Compound, Space group, Case, Functional, Remark, Result
Ag₂HgSiTe₂Se₂, C2, Alᵢ, the study of a defect in HSE06 (with r²SCAN+rVV10's lattice and size correction), -, "HSE06 ionization energy of the deepest defect level, measured from the nearer band edge 0.32 eV"
MoS2, P63/mmc, Cl on S's site, the study of a defect in HSE06 (with r²SCAN+rVV10's lattice and size correction), -, "HSE06 ionization energy of the deepest defect level, measured from the nearer band edge 0.59 eV; HSE06 depth of the Cl donor level below the CBM 0.59 eV"
Sr₃La(CN₂)₂F₅, Cm, Y_Sr, the study of a defect in HSE06 (in r²SCAN+rVV10's lattice), -, "HSE06 ionization energy of the deepest defect level, measured from the nearer band edge 1.06 eV; HSE06 dopant donor ionization energy EC − ED 1.06 eV"
Tl₂HgSiTe₄, I-42m, Hᵢ, the study of a defect in HSE06 (with r²SCAN+rVV10's lattice and size correction), -, "HSE06 ionization energy of the deepest defect level, measured from the nearer band edge 0.11 eV; HSE06 donor ionisation energy of interstitial hydrogen (level below EC) 0.11 eV"
karrooite (MgTi₂O₅), -, Sb_Mg, the study of a defect in HSE06 (with r²SCAN's lattice and size correction), -, "HSE06 ionization energy of the deepest defect level, measured from the nearer band edge 1.03 eV"
As₂Te₂S, R-3m, Hf_As, a hydrogen-like model (on r²SCAN+rVV10's band mass), a hydrogen-like estimate, "HSE06 ionization energy of the deepest defect level, measured from the nearer band edge 0.00 eV; HSE06 depth of the Hf donor level below the CBM 0.00 eV"
scheelite SrWO₄, -, La_Sr, the study of a defect in HSE06 (with r²SCAN+rVV10's lattice and size correction), -, "HSE06 ionization energy of the deepest defect level, measured from the nearer band edge 0.95 eV; HSE06 dopant donor ionization energy EC − ED 0.95 eV"
Cd₄TeSe₂S, I-42m, Br_Se, a hydrogen-like model (on r²SCAN+rVV10's band mass), a hydrogen-like estimate, "HSE06 ionization energy of the deepest defect level, measured from the nearer band edge 0.02 eV; HSE06 depth of the Br donor level below the CBM 0.02 eV"
GeSb₂Te₄, R3m, Hf_Sb, a hydrogen-like model (on r²SCAN+rVV10's band mass), a hydrogen-like estimate, "HSE06 ionization energy of the deepest defect level, measured from the nearer band edge 0.00 eV; HSE06 depth of the Hf donor level below the CBM 0.00 eV"
ordered Mg₀.₁₂₅Cd₀.₈₇₅O, P3m1, Ga_Cd, a hydrogen-like model (on r²SCAN's band mass), a hydrogen-like estimate, "HSE06 ionization energy of the deepest defect level, measured from the nearer band edge 0.02 eV; HSE06 depth of the Ga donor level below the CBM 0.02 eV"
CsNb₃O₈, P2₁/m, F_O, the study of a defect in HSE06 (on r²SCAN's structures), -, "HSE06 ionization energy of the deepest defect level, measured from the nearer band edge 0.70 eV; HSE06 dopant donor ionization energy EC − ED 0.70 eV"
CdAlSbSe, R3m, Cl on Se's site, a hydrogen-like model (on r²SCAN's band mass), a hydrogen-like estimate, "HSE06 ionization energy of the deepest defect level, measured from the nearer band edge 0.02 eV; HSE06 depth of the Cl donor level below the CBM 0.02 eV"
Bi₂SnS₄, R-3m, Al_Sn, the study of a defect in HSE06 (with r²SCAN+rVV10's lattice and size correction), -, "HSE06 ionization energy of the deepest defect level, measured from the nearer band edge 0.39 eV"
Cd₂OS, I-42d, vanadium at the Cd position, the study of a defect in HSE06 (with r²SCAN's lattice and size correction), -, "HSE06 ionization energy of the deepest defect level, measured from the nearer band edge 0.38 eV"
Ga₂MoO₆, P4₂/mnm, Alᵢ, the study of a defect in HSE06 (with r²SCAN's lattice and size correction), -, "HSE06 ionization energy of the deepest defect level, measured from the nearer band edge 0.13 eV"
TeO₃, R-3c, F_O, a hydrogen-like model (on r²SCAN's band mass), a hydrogen-like estimate, "HSE06 ionization energy of the deepest defect level, measured from the nearer band edge 0.04 eV; HSE06 dopant donor ionization energy EC − ED 0.04 eV"
Bi₂Te₃, R-3m, Br_Te, a hydrogen-like model (on r²SCAN+rVV10's band mass), a hydrogen-like estimate, "HSE06 ionization energy of the deepest defect level, measured from the nearer band edge 0.00 eV; HSE06 depth of the Br donor level below the CBM 0.00 eV"
PbBi₂Te₄, R-3m, Br_Te, a hydrogen-like model (on r²SCAN+rVV10's band mass), a hydrogen-like estimate, "HSE06 ionization energy of the deepest defect level, measured from the nearer band edge 0.00 eV; HSE06 depth of the Br donor level below the CBM 0.00 eV"
Ca4ZrN4, P-1, P on Zr's site, a hydrogen-like model (on r²SCAN's band mass), a hydrogen-like estimate, "HSE06 ionization energy of the deepest defect level, measured from the nearer band edge 0.03 eV; HSE06 depth of the P donor level below the CBM 0.03 eV"
CuAu-I-type GaSb₀.₅As₀.₅, -, Sn_Ga, a hydrogen-like model (on r²SCAN+rVV10's band mass), a hydrogen-like estimate, "HSE06 ionization energy of the deepest defect level, measured from the nearer band edge 0.00 eV; HSE06 depth of the Sn donor level below the CBM 0.00 eV"
CdAlSbS, R3m, Hf_Cd, the study of a defect in HSE06 (with r²SCAN+rVV10's lattice and size correction), -, "HSE06 ionization energy of the deepest defect level, measured from the nearer band edge 0.43 eV"
Lu₃Ga₅O₁₂, Ia-3d, Hf_Ga, a hydrogen-like model (on r²SCAN's band mass), a hydrogen-like estimate, "HSE06 ionization energy of the deepest defect level, measured from the nearer band edge 0.03 eV; HSE06 depth of the Hf donor level below the CBM 0.03 eV"
ZnAl₂GeN₄, I-42m, Si_Al, a hydrogen-like model (on r²SCAN's band mass), a hydrogen-like estimate, "HSE06 ionization energy of the deepest defect level, measured from the nearer band edge 0.05 eV; HSE06 dopant donor ionization energy EC − ED 0.05 eV"
Ba2Ti3O8, C2/m, I on Ti's site, the study of a defect in HSE06 (with r²SCAN's lattice and size correction), -, "HSE06 ionization energy of the deepest defect level, measured from the nearer band edge 1.70 eV"